Zn2HfGeO6 (space group P21/c) by r2SCAN → magnetic moment 0.00 μ_B/atom
Ca₂O₄Si (space group Pc, no. 7) by DD-r²SCANH → computed VBM–CBM gap 6.13 eV
barium gallium molybdenum sulfide BaGa₂MoS₆ (space group P1, no. 1) by r2SCAN → magnetic moment 0.00 μ_B/atom
chromium germanide CrGe₃ (space group Cmmm, no. 65) by r2SCAN → ΔH_f 0.04 eV atom⁻¹
Mn₃Pd intermetallic (space group P6₃/mmc, no. 194) by r²SCAN, by a search for non-collinear orders → total magnetization from a noncollinear calculation 0.00 μB per formula unit
GeIr2O6 (space group P42/mnm) by r2SCAN → ρ 9.96 g/cm³, E_compound − E_competing phases 53 meV atom⁻¹, cohesive energy 5.09 eV atom⁻¹
strontium bismuth nickel selenide SrBi₂NiSe₅ (space group P2₁/m, no. 11) by r2SCAN → volume 28.4 Å³ per atom
Sr3Mo2Al3 (space group Cmcm) by r2SCAN → volume 29.9 Å³ per atom
BaHfSe3 (space group Pnma), (101) surface by r²SCAN+rVV10 → E_surf 0.57 J/m²
X1-O₅SiSm₂ by r²SCANh → ΔH_f -3.64 eV atom⁻¹
BaGe₂P₂ (space group P4₂mc, no. 105) by r2SCAN → ΔH_f -0.63 eV atom⁻¹
FeCo₂Pd₂ intermetallic (space group I4/mmm, no. 139) by r2SCAN → volume 12.9 Å³ per atom
ScAgPb (space group P63/mmc) by r2SCAN (remark: the magnetic order is undecided) → magnetic moment 0.00 μ_B/atom
zirconium palladium boride ZrPdB (space group Cmcm, no. 63) by r2SCAN → ΔH_f -0.83 eV atom⁻¹
nickel cobalt molybdenum sulfide NiCoMoS₄ (space group P3m1, no. 156) by r²SCAN+rVV10 → ΔH_f -0.61 eV atom⁻¹
LaO₆RbReTc (space group C2/m, no. 12) by HSE06 → ΔH_f -2.09 eV atom⁻¹
O₇PTmW (space group Pm, no. 6) by r²SCAN+rVV10 → ρ 5.88 g/cm³, E_compound − E_competing phases 138 meV atom⁻¹
Ruddlesden-Popper Sr3Mo2O7 (space group I4/mmm) by r²SCAN+DMFT on the frontier bands at 600 K, paramagnetic → PM-phase bandgap E_g with the frontier bands treated in DMFT 0.0 eV, long-lived local moment along one axis from paramagnetic DMFT on the frontier bands 0.9 Bohr magnetons
Au2Sn2BO5(BO3) (space group P21) by r²SCAN+rVV10 → magnetic moment 0.00 μ_B/atom
hafnium platinum germanide HfPtGe (space group Pnma, no. 62) by r²SCAN+D4 → K_0 194 GPa
Mo3B (space group Cmcm) by r²SCAN+DMFT at 600 K with a fixed double counting → spectral weight on magnetic ions normalised to the total at the poorer edge of the DMFT energy gap, assigned 0 if there is no gap or a broad band sets it 0.00 %
B₄F₁₆KRb₃ (space group P4̄m2, no. 115) by r2SCAN → ΔH_f -3.25 eV atom⁻¹
lanthanum iron silicide La₂FeSi₄ (space group Amm2, no. 38) by r2SCAN → maximum local magnetic moment 2.19 Bohr magnetons, net magnetization 0.00 T, absolute spin polarisation at the Fermi level 0.00 %, min(E_non-FM) − E_FM -12 meV per magnetic atom
orthorhombic perovskite CrO₃Sc by HSE06 → average altermagnetic spin splitting (HSE06) 0.024 eV
LaCr4N4 (space group I4/m) by r2SCAN → ρ 6.64 g/cm³, cohesive energy 4.95 eV atom⁻¹, density of states at the Fermi level 0.181 per eV per atom
Sc2GaTiO5 (space group P63/mmc) by r²SCAN+U → volume 12.2 Å³ per atom
CuO (space group P42/m) by r²SCAN+U → ΔH_f -0.77 eV atom⁻¹ [measured: CuO (tenorite, C2/c): formation enthalpy -157.3 kJ/mol, or -0.8152 eV/atom (298 K)]
hafnium telluride HfTe₃ (space group P2₁/m, no. 11) by optB86b-vdW → ρ 8.11 g/cm³, E_compound − E_competing phases -7 meV atom⁻¹, density of states at the Fermi level 0.33 per eV per atom
gallium molybdenum oxide Ga₂MoO₆ (space group Pbcn, no. 60) by r2SCAN → ρ 5.86 g/cm³, E_compound − E_competing phases 51 meV atom⁻¹, cohesive energy 5.18 eV atom⁻¹
Sc6Ir2B (space group Fm-3m) by r2SCAN → ρ 6.53 g/cm³, E_compound − E_competing phases 460 meV atom⁻¹, cohesive energy 5.27 eV atom⁻¹, density of states at the Fermi level 1.03 per eV per atom
ZrO(CO3) (space group P21/c) by r²SCAN+rVV10 → ρ 3.79 g/cm³, cohesive energy 6.70 eV atom⁻¹
NiSnO3 (space group R-3) by r²SCAN+U → ΔH_f -1.62 eV atom⁻¹